Calculations on SrCaHf2O6 (Pmc2_1) with DFT-r2SCAN yield a C11 of 310 GPa, a C12 of 95.0 GPa, a C13 of 93.4 GPa, a C22 of 281 GPa, a C23 of 120 GPa and a C33 of 298 GPa. With r2SCAN+rVV10 and r2SCAN, we obtain for NaSnP (P6_3mc) a C11 of 90.3 GPa, a C12 of 21.1 GPa, a C13 of 17.2 GPa, a C33 of 46.5 GPa and a C44 of 15.7 GPa. Calculations on ZrTi2Pt4Sb4 (I-42m) with DFT-r2SCAN yield a C11 of 185 GPa, a C12 of 106 GPa, a C13 of 103 GPa, a C33 of 174 GPa, a C44 of 58.0 GPa and a C66 of 66.7 GPa. Calculations on Sr4SnSe5 (I4) with r2SCAN+rVV10 and r2SCAN yield a C16 of -14.2 GPa. Calculations on YCuSnS3 (Ama2) with DFT-r2SCAN yield a C11 of 99.3 GPa, a C12 of 28.3 GPa, a C13 of 14.3 GPa, a C22 of 67.2 GPa, a C23 of 27.9 GPa and a C33 of 85.5 GPa. With r2SCAN+U and HSE06, we obtain for Ni2GaSbO6 (R3) a C15 of 11.3 GPa. Calculations on BiScTe3 (R3m) with r2SCAN+rVV10 and r2SCAN yield a C11 of 72.0 GPa, a C12 of 20.3 GPa, a C13 of 16.5 GPa, a C33 of 43.6 GPa, a C44 of 18.2 GPa and a C14 of -7.2 GPa.